First-principles data

orthorhombic SmMg₂Cu (No. 63) was studied in r2SCAN, where its ρ equals 4.95 g/cc, its energy relative to the most stable decomposition products equals -6 meV/atom and its DOS(E_F) equals 0.53 per eV per atom.
tetragonal Ag₃TaSe₄ (No. 121) was studied in PBE, where its ρ equals 6.20 g/cc and its cohesive energy (E_coh) equals 3.60 eV atom⁻¹.
monoclinic NaRuO₂ (No. 12) (spin-paired calculation) was studied in r2SCAN, where its ρ equals 6.14 g/cc, its cohesive energy (E_coh) equals 4.56 eV atom⁻¹ and its DOS(E_F) equals 0.758 per eV per atom.
monoclinic Li₆Ni₁₃Si₆O₃₂ (No. 12) was studied in r2SCAN+U, where its ρ equals 4.81 g/cc and its DOS(E_F) equals 0.30 per eV per atom.
Within r2SCAN, tetragonal LuTaTc₂ (No. 123) is found to have a ρ of 13.22 g/cc, a cohesive energy (E_coh) of 6.44 eV atom⁻¹ and a DOS(E_F) of 0.78 per eV per atom.
cubic Rb₂NaYBr₆ (No. 225) was studied in r2SCAN+rVV10, where its ρ equals 3.67 g/cc, its energy relative to the most stable decomposition products equals 25 meV/atom and its cohesive energy (E_coh) equals 3.64 eV atom⁻¹.
Within r2SCAN+rVV10, Ge2As2Te5 (P-3m1) is found to have a ρ of 6.31 g/cc, an energy relative to the most stable decomposition products of 30 meV/atom and a cohesive energy (E_coh) of 2.98 eV atom⁻¹. When Ge2As2Te5 (P-3m1) is measured, the density is 6.3 g/cm³ (trigonal, X-ray density).
Within r2SCAN, scheelite-type SrMoO₄ (No. 88) is found to have a ρ of 4.69 g/cc, an energy relative to the most stable decomposition products of -271 meV/atom and a cohesive energy (E_coh) of 5.90 eV atom⁻¹. As measured, it has a density of 4.662 g/cm³ (scheelite).